Simulation summary

Calculations on MoO2Cl2 adsorbed on a full inhibitor layer of bis(dimethylamino)dimethylsilane (bound by SiMe2(NMe2)2 + 2 H* → SiC4H13N* + C2H7N; 2.0 per nm²) on amorphous WO3 with an OH density of 4.1 nm⁻², as a model of native W oxide (1.46 nm² surface unit cell, gas-phase pressure of 10 Pa) with transition-state theory on optB88-vdW//r2SCAN+rVV10 (remark: not checked against measurements; one patch of a glass that a learned potential made; other bonds change too; with estimated vibrations) yield a log10 θ_mol,eq (fractional, non-reactive) at 400 °C of -6.9.

With r2SCAN meta-GGA, we obtain for cubic GaAs (F-43m) (compression ∥ [110], all other σij = 0) a small-strain Young's modulus of 121 GPa.

With LC-ωPBE-D3(BJ)/SMD//B3LYP-D4 with no outer waters, we obtain for the complexation reaction [MoOF4(HF)] + HF → [MoF6(H2O)] in water (remark: not checked against measurements, and ωB97M-V/SMD's mean absolute error on binding constants is 8.1 log units) a base-10 logarithm of the equilibrium constant at 25 °C of -18.4.

With RPBE//r2SCAN+rVV10, we obtain for the reaction Hf* + H(Me2amd)(g) → Hf(Me2amd)* + H* (on O) (Me2amd = N,N'-dimethylacetamidinate) at a top Hf atom (originally bonded to 5 O) on clean surface of amorphous HfO2 (1.19 nm² surface cell) (remark: not checked against measurements; one patch of a glass that a learned potential made) a reaction energy of ligand uptake of -0.79 eV.

Calculations on gaseous InH2(NH3)⁺ (singlet, cation of: amminedihydridoindium) with ωB97X-D3(BJ) yield a zero-point vibrational energy of 1.395 eV, a lowest vibrational frequency in the harmonic approximation of 31 cm^-1 and an ω_max (harmonic) of 3572 cm^-1.

Calculations on the gas-phase protolysis Ir(C2H4)2Cp + CH3OH → Ir(C2H4)2(CH3O) + CpH with PBE0-D3(BJ)//ωB97X-D3(BJ) (remark: the same calculation in ωB97M-V missed its lab check on activation energies; the saddle lies below the separated products) yield an activation enthalpy ΔH‡ at 298 K for the singlet pathway from isolated reactants of 115.1 kJ mol⁻¹.

With B2GP-PLYP-D3(BJ)//ωB97X-D3(BJ), we obtain for the gas-phase ion-pair formation e⁻ + Si2H5 → SiH2⁻ + SiH3⁺ + e⁻ (remark: not checked against measurements) a reaction threshold energy from thermochemistry at 0 K of 9.45 eV.

With r2SCAN-D4//ωB97X-D3(BJ), we obtain for e + BFBr2 → F + BBr2+ + 2e (dissociative ionization, gas phase) (remark: not checked against measurements) a reaction threshold energy from thermochemistry at 0 K of 14.09 eV.

Calculations on the etch step CH3F(g) → CH3 (on 2 Cu) + F (on 2 Cu) (CH3F breaking its C-F bond) on bare Cu(100) (1.01 nm² cell) with RPBE//r2SCAN+rVV10 (remark: not checked against measurements) yield an activation barrier relative to the adsorbed state of 1.28 eV, an apparent activation barrier relative to the separated reactants of 1.47 eV, a reverse activation barrier, Ea,rev of 1.45 eV and a maximum energy climb along the reaction path, from any state to a later one of 1.47 eV.

Calculations on the aqueous cleavage of the P-O bond of PO(OH)2-OSi(OH)3 (a cluster model of phosphosilicate glass) by HF with H3O⁺ (explicit solvation by 3 extra waters, 1 molar etchant in preassociated form, associative channel, distinct from the lowest channel identified) with PBE0-D3(BJ)/SMD//B3LYP-D4 (remark: this method missed its lab check) yield a maximum Gibbs energy rise from the reactants or any minimum to a later transition state at 25 °C of 97.1 kJ mol⁻¹.

Calculations on the reaction Si-OH + H2 → Si-H + H2O of one molecule with one Si-OH bond in a-SiO2 (1 OH per 6 Si, Si36O75H6 supercell) (local geometry of one site picked for a low-energy final state: 1.6 Å bond from the attacked Si (4 O ligands) to the leaving O (bound to 1 H and 1 Si, 118° apart)) with PBE0-D3(BJ) on r2SCAN+rVV10 geometries (remark: the same calculation in r2SCAN+rVV10 missed its lab check on reaction energies; the glass is a bond-switching model) yield a ΔEr (free gas + empty glass → reacted glass + free gaseous byproduct, < 0 if favorable) of 0.84 eV.

Calculations on a vacancy on O's site in ZnInGaO4 (R3m) (ordered model, (1 Ga + 3 Zn)-coordinated O site, charge +2, no free-carrier scattering, 1e20 defects/cm³, 300 K, relaxation-time approximation) with PBEsol (partly with r2SCAN force constants) + T-matrix and Boltzmann transport (remark: the same calculation in r2SCAN missed its lab check on dopants that give free carriers; the defect's scattering is probably a little low; the real, disordered material conducts heat much less well; a lower structure may have been missed; this charge state may not be the stable one) yield a frequency below which phonons contribute 50% of κL of 1.3 THz and a phonon mean free path at 50% cumulative thermal conductivity of 250 nm.

With scalar-relativistic CCSD(T), we obtain for an isolated neutral P–In atom pair (lowest-lying state found, unrestricted orbitals) (remark: unlike r2SCAN's) a number of spin-up minus spin-down electrons with the atoms 2 Å apart of 0.00.

Calculations on P21/c ZrO2 with 12.5% of the cations replaced by Lu and 12.5% by Ta (fully relaxed, single Zr24Lu4Ta4O64 SQS) with r2SCAN+rVV10 (remark: not checked against measurements) yield a relative energy (polar Pca2_1 phase = 0) of -24.5 meV per formula unit.

With r2SCAN meta-GGA, we obtain for the coherent (111) twin boundary in cubic C (Fd-3m) (repeat distance 35 Å) (remark: not checked against measurements; a shift away from the gap comes only from the repetition) a computed band gap reduction of -0.031 eV, a VBM shift relative to the perfect crystal of 0.019 eV and a conduction band minimum relative to that of the pristine bulk of 0.050 eV.

Calculations on Bi-substituted 3C-SiC (F-43m) at a doping level of 1.8×10²¹ atoms/cm³ (3.7% of C lattice positions) (neutral dopants in a periodic supercell, undoped r2SCAN lattice parameters, without SOC) with HSE06 on r2SCAN geometries (remark: not checked against measurements; the valence band edge is ill-defined) yield a computed mean energy of the in-gap impurity band above the valence band maximum of 0.75 eV, a computed onset of the in-gap impurity band (VBM set to zero) of 0.28 eV, a computed energy above the VBM of the top of the impurity band in the bandgap of 1.06 eV, an occupied fraction of the impurity-derived gap states of 100 %, a weight of the in-gap impurity states on the Bi site of 31 % and a weight of the in-gap impurity band on the neighbors of Bi of 16 %.

Calculations on the reaction Zr(C2H5)3* + F* → Zr vacancy + ZrF(C2H5)3(g) at a top Zr atom (originally bonded to already come out onto the surface, 6.4 Å from its site, and has 6 F) on fluorinated monoclinic ZrO2(-111), with 18.0 F per nm² (in a rebuilt form of the surface, 1.33 nm² cell) with r2SCAN+rVV10 (remark: not checked against measurements; includes a rearrangement of the surface; the surface has many rebuilt forms, and lower ones may exist; the surface is metastable, as it has a lower form) yield an energy cost of releasing the etch product from the surface into the gas phase of 2.27 eV.

With BEEF-vdW on rescaled rev-vdW-DF2 geometries, we obtain for N_W in W(100) (site depth 3.1 Å) (N displaced from the lattice site after relaxation) (remark: the same calculation in rev-vdW-DF2 missed its lab check on pure metals) a ΔE_sub (N from NH3(g) − 3/2 H2(g), W to W(s)) of 3.14 eV and a segregation energy E_seg with respect to the same type of site at a depth of 4.6 Å (negative if this site is favoured) of -0.09 eV.

Calculations on gaseous TaHCl2⁺ (doublet, cation of: dichlorohydridotantalum) with ωB97X-D3(BJ) yield a zero-point vibrational energy of 0.245 eV.

Calculations on scission of surface-bound Al(CH2CHCH2)(CH3) into surface-bound Al(CH3) and CH2CHCH2 on the Al/Ni termination of NiAl(110) with harmonic transition-state theory on optB88-vdW//rev-vdW-DF2 (remark: the same calculation in rev-vdW-DF2 missed its lab check on barriers; no saddle was found on the path) yield a log10 kf(200 °C) in s⁻¹ of 8.9, a log10 kf(300 °C) in s⁻¹ of 9.6, a log10 kf(400 °C) in s⁻¹ of 10.1 and a log10 of the reverse rate constant in s⁻¹ at 300 °C, per site at unit coverages of 10.4.

Calculations on a dangling bond on an In atom bonded to two As and one O, close to the interface of In-terminated InAs(001) with HfO2 (0.3 Å into the InAs from interface 1, the upper cation-terminated (001) face of InAs against HfO2, total charge 0, reaction: In• + HF → In-F + H) with r2SCAN meta-GGA (remark: one path at one site in one model; the released atom ends up bonded, not free; not checked against measurements) yield an EIS − E(DB⁰) − E(HF, gas) of -0.18 eV, an energy at the top of the minimum-energy path relative to the unreacted neutral dangling bond and isolated HF of 0.22 eV, a final-state energy relative to the isolated neutral dangling bond and gas-phase HF of -0.58 eV and a ΔE_rxn (separated reactants → separated products) of 0.79 eV.

With r2SCAN-D4//ωB97X-D3(BJ), we obtain for the gas-phase dissociative ionization e⁻ + WO2Cl → WOCl⁺ + O + 2 e⁻ (remark: not checked against measurements) a reaction threshold energy from thermochemistry at 0 K of 15.80 eV.

Calculations on the gas-phase dissociation SiCl2(PMe3) → SiCl(PMe3) + Cl with ωB97M-V//ωB97X-D3(BJ) (remark: not checked against measurements) yield a bond cleavage energy at 0 K of 4.32 eV.

With RPBE on rescaled r2SCAN geometries, we obtain for H at a vacancy trap on the Ru sublattice of cubic RuAl (Pm-3m) (remark: not checked against measurements) a log10 of the vacancy concentration per host atom required to trap 50% of the H at 100 °C of -7.9, a log10 of the vacancy concentration per host atom required to trap 50% of the H at 400 °C of -4.5 and a log10 of the vacancy concentration per host atom required to trap 50% of the H at 800 °C of -3.0.